Calculated properties

Compound & Case & Method & Remark & Energy of adsorption (negative = exothermic) [eV] & E$_{ads}$ − E$_{ads}$(clean surface), positive if weaker [eV] \\
\hline
Ti(C$_{6}$H$_{6}$)$_{2}$(ads) on C54-TiSi$_{2}$(111) (Si-term., 17.6 Ti/nm² preadsorbed) & in-plane cell area 1.82 nm² & rev-vdW-DF2 & this method missed its lab check on clean surfaces; it may split as it lands & -3.45 & -2.39 \\